compound & case & theory & remark & coating-induced work function change [eV] \\
\hline
clean Cu(100) & ordered monolayer of the carboxylic acid C5H10O2 (R-COOH → RCOO* + ½ H2, R = butyl), 5.26 molecules/nm², 2 per cell & r²SCAN+rVV10 on rev-vdW-DF2 geometries & this kind of calculation missed its lab check; such changes were mostly too negative & -0.94 \\